Calculated properties

Ir(111), with a quarter layer of O in fcc hollows (2×2), B atom (bonded to 3 C, and to O of the surface) of intact adsorbed BMe3, coverage 0.98 per nm²
functional: r2SCAN ΔSCF on r2SCAN+rVV10 geometries
remark: its lab check passed, but had no case like this
binding energy of the B 1s photoemission line (zero at the Fermi level, calibrated using one measured line): 187.52 eV

HZO (space group Pc), complex formed by a Sc-on-Hf substitution and a N-on-O substitution, polar orthorhombic phase, Hf and Zr in alternate (001) planes, charge +1, spin 1/2, on the O site with 2 Hf and 1 Zr at a mean 2.11 Å, about C1 symmetry, nucleus: Hf with 7 O at 2.08 to 2.29 Å, 3.1 Å from the atom with the most spin
functional: PBEsol on HSE06 geometries
atomic spin population (Voronoi partitioning): 0.011 electrons

a-InGaZnO (In:Ga:Zn = 2:1:3), O atom (bonded to 2 In and 2 Zn at 1.99 to 2.18 Å) (the higher in coupling of 2 such), undefected host, quenched structure no. 4
functional: LAK on r2SCAN geometries
remark: such values missed their lab check; a learned potential made the glass
¹⁷O C_Q: 2.93 MHz

α-quartz silica (space group P3₂21), complex formed by a S-on-O substitution and a B-on-Si substitution, lowest-energy structure taken separately for each charge
functional: HSE
remark: not checked against measurements
relaxation volume for q = -1, EF at the VBM: 5.1 Å3
relaxation volume (charge state -1, electron reservoir at the CBM): -11.8 Å3
gradient of formation energy against tensile biaxial strain, (001) plane, charge -1, p-type limit (EF at VBM): -29 meV/%
minimum ∂E_form/∂ε over orientations, uniaxial tension along [100] with lateral relaxation, charge state -1, Fermi level at Ev: -34 meV/%
maximum strain derivative of the defect formation energy over orientations, uniaxial tension along [100], charge state -1, Fermi level at the VBM: 10 meV/%

Si–Si bond rupture by HF in an aqueous medium for silicon modeled as Si(OH)₃-Si(OH)₃, extra explicit waters: 3, etchant: 1 M, mechanism: associative
functional: B3LYP-D4/C-PCM
remark: this method missed its lab check
Gibbs free energy increase at 25 °C between the two points that define the ωB97M-V barrier: 91.4 kJ mol⁻¹

bilayer of MoSiGeN4 (N-Si-N-Mo-N-Ge-N from the bottom) on MoSi2N4 in AbBcBbA BaAcAaB stacking, stacking sequence read from the bottom up, capital letters denote anions, lattice-matched by strain
functional: HSE06-D3(BJ) on r2SCAN+rVV10 geometries
remark: not checked against measurements
change in electrostatic potential from the bottom vacuum to the top vacuum: -586.1 mV

reaction of SiH₃N(CH₃)₂ with (CH₃)₃CNH₂ to form SiH₃NHC(CH₃)₃ and HN(CH₃)₂ in the gas phase
functional: r2SCAN-D4//ωB97X-D3(BJ)
ΔrH(298 K): 1.8 kJ mol⁻¹

A-lanthanum oxide, complex formed by the O vacancy and a F-on-O substitution, lowest-energy structure taken separately for each charge
functional: HSE
remark: the spin is unsure; not checked against measurements
transition level ε(-2/-1) measured from the VBM: 4.92 eV
linear pressure coefficient of ε(-1/-2) − E_VBM: 20 meV/GPa
pressure derivative of the (-1/-2) level depth below the conduction-band minimum: -15 meV/GPa

interfacial N dangling bond backed by three Ga, with F added, in SiO₂ on the polar faces of Al₀.₂₅Ga₀.₇₅N, 1.1 Å into the Al₀.₂₅Ga₀.₇₅N from its (0001̄) nitrogen-face interface with SiO₂ (interface 2)
functional: r²SCAN
remark: one site in one model; one charge is only metastable; a lower structure may be missing; the carrier is trapped on other atoms nearby; the same calculation in HSE06 missed its lab check
+2/+1 trap level above the Al₀.₂₅Ga₀.₇₅N valence band edge: -0.85 eV

first transition state in the aqueous cleavage of the Ga-O bond of Ga(OH)2(H2O)-OGa(OH)2(H2O) (a cluster model of Ga2O3) by HO2⁻ (keeping its O-O bond), 3 further explicit waters, etchant at 1 mol/L, a path on which the metal first binds the new group; at this point: Ga-O forms and H transfer
functional: B3LYP-D4/C-PCM
Ga-O bond distance (bond to the leaving group): 1.962 angstrom
magnitude of the unstable-mode frequency: 448 1/cm
Ga···O distance for the bond being formed: 2.155 angstrom
entering group–reaction centre–leaving group angle: 79 °

rhombohedral barium titanate, Mo-on-Ba substitution
functional: G₀W₀@r2SCAN + r2SCAN relaxation energies
remark: less sure for a partly filled d or f shell; a charge may not be stable; the host's gap is unsure; not converged with the cell's size; not checked against measurements
transition level ε(+3/+4) measured from the VBM: 1.81 eV

a-InGaZnO₄ at a low density of 5.53 g/cm³, In atom (bonded to 5 O; 3.90 Å from the defect) at interstitial H (charge -1; as H on metal; nearest metals Ga at 1.5 Å, Ga at 2.7 Å, Ga at 2.8 Å, Ga at 3.2 Å and Zn at 3.3 Å)
functional: r²SCAN
remark: not checked against measurements; a learned potential made the glass; usually not the lowest form at this charge; includes a lasting rearrangement of the glass; without the cell's charged background, about 0.2 eV higher per unit of positive charge; with the core hole its sign may differ
ΔEB(In 1s, initial state) with respect to the pristine-film In average: 0.23 eV
initial-state contribution to the In 1s binding energy shift, referenced to the same atom with no defect present: -0.56 eV